DFT results

Crystal & Symmetry & Method & Remark & Bulk modulus [GPa] \\
\hline
Ag$_2$AuIn & P4/mmm, #123 & DFT-PBEsol & - & 115 \\
WVN$_2$ & P$\bar{6}$, #174 & DFT-PBEsol & - & 381 \\
CaYPt2 & P4/mmm & PET-OMat-S (machine-learned potential) & - & 77 \\
Zr$_2$RuZn$_2$ & I4/mmm, #139 & DFT-PBEsol & - & 127 \\
In$_2$GaSb$_3$ & Cmc2$_1$, #36 & DFT-PBEsol & - & 45 \\
InGaSe$_2$Te & Cm, #8 & optPBE-vdW & - & 26 \\
Sc$_2$In$_2$Y$_3$N$_7$ & R3m, #160 & DFT-PBEsol & - & 182 \\
Sr4N2HI & R-3m & PET-OMat-S (machine-learned potential) & - & 37 \\
InGaSSe2 & Cc & DFT-PBEsol & - & 28 \\
TiPtNiZn & I-4m2 & SevenNet-0 (machine-learned potential) & doubtful: it relaxed to a cell whose proportions differ from the given one's by over 8% & 161 \\
SrYAgSe$_3$ & C2/m, #12 & PET-MAD-S 1.6 (machine-learned potential) & - & 51 \\
SrCu$_4$Ag & R3m, #160 & MACE-MPA-0 (machine-learned potential) & - & 57 \\
K$_3$RbPd$_2$H$_4$ & Amm2, #38 & MACE-MPA-0 (machine-learned potential) & - & 20 \\
Zr4RuAlC2 & P-6m2 & DFT-PBEsol & - & 154 \\
In$_2$Si$_2$S$_3$O$_3$ & P1, #1 & DFT-PBEsol & - & 74 \\
Zr$_4$VCr$_3$Ge$_4$ & C2/m, #12 & DFT-PBEsol & doubtful & 145 \\